First-principles data

DFT (r2SCAN) run on orthorhombic Cu2 Mg1 Y2 (Immm, orthorhombic) finished: average QTAIM atomic volume of Y = 18.4 Å^3, average QTAIM atomic volume of Mg = 10.8 Å^3, average QTAIM atomic volume of Cu = 29.7 Å^3
DFT (r2SCAN) run on HfNiCu (Cmmm) finished: average QTAIM atomic volume of Hf = 13.3 Å^3, average QTAIM atomic volume of Ni = 15.0 Å^3, average QTAIM atomic volume of Cu = 14.8 Å^3
DFT (r2SCAN) run on orthorhombic La3 Pt2 Si3 (Cmcm, orthorhombic) finished: average QTAIM atomic volume of La = 22.3 Å^3, average QTAIM atomic volume of Pt = 26.5 Å^3, average QTAIM atomic volume of Si = 22.3 Å^3
DFT (r2SCAN) run on monoclinic C3 K1 N5 O4 (P2_1/c, monoclinic) finished: average QTAIM atomic volume of K = 20.4 Å^3, average QTAIM atomic volume of C = 8.2 Å^3, average QTAIM atomic volume of O = 16.2 Å^3, average QTAIM atomic volume of N = 11.4 Å^3
r²SCAN+rVV10 run on triclinic C24H14F12N4O8Rh2 (P-1, triclinic) finished: average QTAIM atomic volume of Rh = 13.0 Å^3, average QTAIM atomic volume of C = 8.2 Å^3, average QTAIM atomic volume of O = 14.8 Å^3, average QTAIM atomic volume of N = 17.7 Å^3, average QTAIM atomic volume of H = 6.6 Å^3, average QTAIM atomic volume of F = 15.2 Å^3
r²SCAN+U run on trigonal Mn1 O6 Ti1 W1 (P-31c, trigonal) finished: average QTAIM atomic volume of Mn = 10.2 Å^3, average QTAIM atomic volume of Ti = 6.8 Å^3, average QTAIM atomic volume of W = 8.5 Å^3, average QTAIM atomic volume of O = 12.9 Å^3
DFT (r2SCAN) run on hexagonal Ge1 Li1 S7 Y3 (P6_3, hexagonal) finished: average QTAIM atomic volume of Li = 3.3 Å^3, average QTAIM atomic volume of Y = 14.6 Å^3, average QTAIM atomic volume of Ge = 11.8 Å^3, average QTAIM atomic volume of S = 26.5 Å^3
DFT (r2SCAN) run on orthorhombic As1 P2 Pd3 Sr2 (Immm, orthorhombic) finished: average QTAIM atomic volume of Sr = 17.7 Å^3, average QTAIM atomic volume of Pd = 20.3 Å^3, average QTAIM atomic volume of As = 20.8 Å^3, average QTAIM atomic volume of P = 20.6 Å^3
r²SCAN+rVV10 run on orthorhombic Cl4 Cu1 Rb3 (Pmn2_1, orthorhombic) finished: average QTAIM atomic volume of Rb = 28.3 Å^3, average QTAIM atomic volume of Cu = 15.3 Å^3, average QTAIM atomic volume of Cl = 36.2 Å^3
r²SCAN+rVV10 run on triclinic C11H11NO3S2 (P-1, triclinic) finished: average QTAIM atomic volume of C = 10.2 Å^3, average QTAIM atomic volume of H = 5.9 Å^3, average QTAIM atomic volume of O = 16.5 Å^3, average QTAIM atomic volume of N = 7.3 Å^3, average QTAIM atomic volume of S = 23.6 Å^3
DFT (r2SCAN) run on tetragonal Au2 In1 La1 Sn1 (P4/nmm, tetragonal) finished: average QTAIM atomic volume of La = 24.3 Å^3, average QTAIM atomic volume of Au = 26.5 Å^3, average QTAIM atomic volume of In = 21.5 Å^3, average QTAIM atomic volume of Sn = 21.9 Å^3
DFT (r2SCAN) run on tetragonal Nb1 O1 Sc1 Zr2 (P4/mmm, tetragonal) finished: average QTAIM atomic volume of Sc = 11.5 Å^3, average QTAIM atomic volume of Zr = 18.1 Å^3, average QTAIM atomic volume of Nb = 30.2 Å^3, average QTAIM atomic volume of O = 10.5 Å^3
DFT (r2SCAN) run on rhombohedral Au1 Ni1 Pt2 (R-3m, rhombohedral) finished: average QTAIM atomic volume of Ni = 10.3 Å^3, average QTAIM atomic volume of Pt = 16.6 Å^3, average QTAIM atomic volume of Au = 16.4 Å^3
DFT (r2SCAN) run on orthorhombic La4 Ni1 Rh3 (Pmm2, orthorhombic) finished: average QTAIM atomic volume of La = 22.7 Å^3, average QTAIM atomic volume of Ni = 21.1 Å^3, average QTAIM atomic volume of Rh = 25.3 Å^3
r²SCAN+rVV10 run on orthorhombic Sb1 Sn1 Sr1 (Cmcm, orthorhombic) finished: average QTAIM atomic volume of Sr = 22.1 Å^3, average QTAIM atomic volume of Sn = 32.4 Å^3, average QTAIM atomic volume of Sb = 47.5 Å^3
r²SCAN+U+rVV10 run on Na3Li3MnBr8 (R-3m) finished: average QTAIM atomic volume of Na = 9.2 Å^3, average QTAIM atomic volume of Li = 3.9 Å^3, average QTAIM atomic volume of Mn = 12.3 Å^3, average QTAIM atomic volume of Br = 38.4 Å^3
r²SCAN+U run on triclinic F2 Fe1 Li1 O8 P2 V1 (P1, triclinic) finished: average QTAIM atomic volume of Li = 3.1 Å^3, average QTAIM atomic volume of Fe = 7.4 Å^3, average QTAIM atomic volume of V = 6.7 Å^3, average QTAIM atomic volume of P = 2.8 Å^3, average QTAIM atomic volume of O = 15.2 Å^3, average QTAIM atomic volume of F = 13.2 Å^3
r²SCAN+U run on monoclinic Na3 Ni2 O6 Os1 (C2/m, monoclinic) finished: average QTAIM atomic volume of Na = 7.5 Å^3, average QTAIM atomic volume of Ni = 9.1 Å^3, average QTAIM atomic volume of Os = 10.9 Å^3, average QTAIM atomic volume of O = 12.6 Å^3
DFT (r2SCAN) run on cubic In4 Ni1 (Im-3m, cubic) finished: average QTAIM atomic volume of Ni = 14.8 Å^3, average QTAIM atomic volume of In = 24.8 Å^3
DFT (r2SCAN) run on Ag3Au8Zn2 (Cmmm) finished: average QTAIM atomic volume of Ag = 17.4 Å^3, average QTAIM atomic volume of Au = 20.8 Å^3, average QTAIM atomic volume of Zn = 11.6 Å^3
DFT (r2SCAN) run on monoclinic La4 Ru1 Sb1 (P2_1/m, monoclinic) finished: average QTAIM atomic volume of La = 29.0 Å^3, average QTAIM atomic volume of Ru = 33.3 Å^3, average QTAIM atomic volume of Sb = 43.5 Å^3
r²SCAN+rVV10 run on Ca2SiTe4 (Pnma) finished: average QTAIM atomic volume of Ca = 15.1 Å^3, average QTAIM atomic volume of Si = 16.1 Å^3, average QTAIM atomic volume of Te = 49.7 Å^3
DFT (r2SCAN) run on orthorhombic Co2 Ga2 Sr1 (Fddd, orthorhombic) finished: average QTAIM atomic volume of Sr = 18.8 Å^3, average QTAIM atomic volume of Co = 17.5 Å^3, average QTAIM atomic volume of Ga = 19.9 Å^3
r²SCAN+rVV10 run on monoclinic C12H12N2O4 (Cc, monoclinic) finished: average QTAIM atomic volume of C = 9.0 Å^3, average QTAIM atomic volume of H = 5.0 Å^3, average QTAIM atomic volume of O = 17.5 Å^3, average QTAIM atomic volume of N = 13.3 Å^3